| Crystal | Case | Theory | Remark | Result |
|---|---|---|---|---|
| β-Si3N4(0001) with 6.0 NH2 and 6.0 NH per nm² | reaction N-H* + N-Si(SiCl3)Cl2* → (N)2Si(SiCl3)Cl* + HCl (later ligand exchange; following N-H* + Si2Cl6 → N-Si(SiCl3)Cl2* + HCl; the grafted Si is bonded to one NH of the surface; SiCl3 = trichlorosilyl), 1.50 nm² cell | RPBE//r²SCAN+rVV10 | r2SCAN+rVV10 missed its lab check on barriers; may be largely strain; the saddle may be that of another motion | activation energy barrier (E_a) 1.51 eV |
| otherwise passivated Si(001)-(2×1):Cl surface | reaction CH3* + H* → CH4(g) (recombinative desorption) at the two atoms of one dimer (Si-CH3 and Si-H), calculated in a cell of 2.36 square nanometers | r²SCAN+rVV10 | this method missed its lab check on barriers; the reference surface relaxed to a lower form | reaction barrier 2.84 eV; activation barrier for the reverse reaction, starting from the adsorbed products 0.89 eV |
| α-cristobalite SiO2(101) with 4.9 single silanols per nm² | etch step H(g) → H (on its neighbour O), with none of the surface's bonds parted (the first reaction of H• near the Si-O back bond of (*O)2(*S)SiF; S in place of one of the site's O neighbours), 1.63 nm² cell | r²SCAN+rVV10 | this method missed its lab check on barriers; another bond may react more easily; semilocal DFT tends to lower or remove radicals' barriers | E(TS) − E(adsorbed state) 1.45 eV; E_TS relative to the separated reactants 1.37 eV; reverse activation barrier, E_a,rev 0.65 eV; max_(i<j) (E_j − E_i) along the reaction path 1.45 eV |
| Si-terminated Ge(001)-(2×1), clean apart from the reaction site, with Si as the top atomic layer | reaction Cl* + H* → HCl(g) (recombinative desorption) at neighbouring atoms of two dimers in one row (Si-Cl and Si-H), cell cross-section 2.56 nm² parallel to the surface | HSE06-D3(BJ)//r²SCAN+rVV10 | r2SCAN+rVV10 missed its lab check on barriers; a state with two lone dangling bonds may have a lower, spin-polarized form; the saddle may be that of another motion | activation energy barrier (E_a) 2.30 eV; E_a,rev (from adsorbed products) 0.03 eV; overall barrier height, largest energy difference between any state and a later, higher one, counting desorption 2.67 eV |
| OH-terminated amorphous HfO2 (6.7 OH nm⁻²) | reaction C6H6N* + H* → aniline at a full inhibitor layer of aniline (bound by aniline + OH* → C6H6N* + H2O; 4.2 per nm²), cell footprint 1.19 nm² | optB88-vdW//r²SCAN+rVV10 | r2SCAN+rVV10 missed its lab check on layers' densities and losses; a higher saddle may lie on the way; an unconfirmed saddle; one patch of a glass that a learned potential made | kinetic barrier 0.62 eV |
| In0.25Ga0.75N (10-10) surface, otherwise clean | reaction Mg(C5H5)2(g) + NH2* → NH(MgC5H5)* + C5H6(g) (exchange with a surface group; the two bonds swap partners) at a surface Ga atom, H bonded to a neighbouring N, A = 1.39 nm² per cell | r²SCAN+rVV10 | not checked against measurements; a higher saddle may lie on the way; a lower path may exist; crowded by its periodic images; one random arrangement of the alloy; the saddle covers only a later part of the step | E_act, measured from the start of the reaction coordinate 1.78 eV; TS energy vs. separated reactants -0.96 eV; E_a,rev (from adsorbed products) 0.47 eV |
| bare Ru(0001) slab | reaction phenol → OPh* + H* (by O-H scission), cell footprint 1.01 nm² | optB88-vdW//r²SCAN+rVV10 | r2SCAN+rVV10 missed its lab check on barriers | surface reaction barrier starting from the adsorbed state 0.39 eV; apparent activation energy relative to the separated reactants -1.84 eV |
| fully OH-covered 4H-SiC(0001) with one OH on each top Si site | reaction O-H* + SiMe3(NMe2) → O-SiMe3* + HNMe2 (SiMe3(NMe2) = (dimethylamino)trimethylsilane), cell footprint 0.98 nm² | r²SCAN+rVV10 | this method missed its lab check on barriers; a higher saddle may lie on the way; on the hexagonally stacked one of this polytype's two terraces | surface reaction barrier starting from the adsorbed state 1.60 eV; apparent activation energy relative to the separated reactants 0.96 eV |
| Cl-covered Ge(001)-2×1 | reaction P(SiH3)3(g) + Cl* → P(SiH3)2* + SiH3Cl(g) (exchange with a surface group; the two bonds swap partners) at a surface Ge atom, 2.56 nm² cell | ωB97M-V//r²SCAN+rVV10 with a CCSD(T) cluster correction | not checked against measurements | barrier height referenced to the adsorbed state 0.59 eV; TS energy vs. separated reactants 0.11 eV; E_a,rev (from adsorbed products) 0.97 eV; overall barrier height, largest energy difference between any state and a later, higher one, counting desorption 0.59 eV |